Simulation summary

| Formula | Space group | Case | Method | Result |
|---|---|---|---|---|
| Hf2TiCN2 | I4/mmm, No. 139 | at the lattice parameters of Hf2ZrCN2 | optB88-vdW | D(E) averaged from about 0.2 eV below to about 0.2 eV above E_F 0.306 states/eV per atom |
| LaCu4In | Cmmm, No. 65 | - | DFT-HSE06 | D(E) averaged from about 0.2 eV below to about 0.2 eV above E_F 0.400 states/eV per atom; shear modulus (VRH average) 37.18 GPa; Hill-averaged Young's modulus 97.19 GPa; Poisson's ratio (Voigt–Reuss–Hill average) 0.307; polycrystalline longitudinal sound velocity 4.131 km/s; shear sound speed (polycrystalline) 2.180 km/s |
| BaCuSi | P-6m2, No. 187 | - | optB88-vdW | D(E) averaged from about 0.2 eV below to about 0.2 eV above E_F 0.807 states/eV per atom; Fermi-surface average of v_F 3.542 10⁵ m/s |
| TiTa2Ru | F-43m, No. 216 | at a pressure of 9 GPa | AM05 | D(E) averaged from about 0.2 eV below to about 0.2 eV above E_F 0.958 states/eV per atom; Fermi-surface average of v_F 4.711 10⁵ m/s |